## orthorhombic AuRh5Y6 in No. 65
DFT-r2SCAN results
⟨q_Bader⟩(Y): 1.63 e
⟨q_Bader⟩(Rh): -1.64 e
⟨q_Bader⟩(Au): -1.58 e